At the HSE level, a Sc_Sb center in orthorhombic antimony selenide (4c Wyckoff site, 5 Se neighbors at an average of 2.84 Å, chemical potentials referenced to the elemental phases (Δμi = 0)) (remark: a hybrid suits this metal reservoir poorly; not checked against measurements) shows a defect formation energy E^f for a mid-gap Fermi level of -3.71 eV, a q minimizing the formation energy E_f(q) at EF = Eg/2 above the VBM of 0.00 e, a charge-state +2 formation energy (EF at the VB maximum) of -4.26 eV and a charge-state 0 formation energy (EF at the VB maximum) of -3.71 eV.

According to HSE, a Bi_As center in ordered AlSb0.5As0.5 (P-4m2) (ordered compound, μi set to the pure elements) (remark: not checked against measurements) has a defect formation energy E^f for a mid-gap Fermi level of 1.20 eV, a q minimizing the formation energy E_f(q) at EF = Eg/2 above the VBM of 0.00 e and a charge-state 0 formation energy (EF at the VB maximum) of 1.20 eV.

According to r2SCAN with HSE06 band edges, P on O's site in wurtzite ZnO (P63mc) (with the pure elements as reservoirs) (remark: an unsure finite-size correction; not checked against measurements) has a defect formation energy E^f for a mid-gap Fermi level of 4.51 eV and a q minimizing the formation energy E_f(q) at EF = Eg/2 above the VBM of 3 e.

According to HSE, an Ar_i center in cubic gallium antimonide (chemical potentials referenced to the elemental phases) (remark: an unsure finite-size correction; a lower state may be missing; not checked against measurements) has a defect formation energy E^f for a mid-gap Fermi level of 3.54 eV, a q minimizing the formation energy E_f(q) at EF = Eg/2 above the VBM of 0.00 e and a charge-state 0 formation energy (EF at the VB maximum) of 3.54 eV.